Simulation summary

According to DFT (r2SCAN), an O atom (bonded to 1 Ga and 2 Zn; 2.83 Å from the defect) at an O vacancy holding one H (charge +1; as H on metal; the missing O was bonded to 3 Ga; nearest metals Ga at 1.9 Å, Ga at 2.4 Å, Ga at 2.8 Å, Zn at 2.9 Å and Zn at 3.4 Å) in amorphous gallium-zinc oxide (1:1 Ga:Zn) (remark: not checked against measurements; a learned potential made the glass; without the cell's charged background, about 0.2 eV higher per unit of positive charge; with the core hole its sign may differ) has an initial-state O 1s core-level shift (CLS) from the mean O binding energy in the defect-free film of -0.04 eV and an initial-state contribution to the O 1s binding energy shift, referenced to the same atom with no defect present of -0.18 eV.